We ran r2SCAN with semicore states on an In atom (bonded to 5 O at 2.07 to 2.20 Å) in low-density non-crystalline InGaZnO4 (mass density 5.24 g/cm³) (defect-free, melt-quenched sample 7) (remark: such values missed their lab check, which had only other elements; a learned potential made the glass) and found that its QCC C_Q for In-115 is -102 MHz.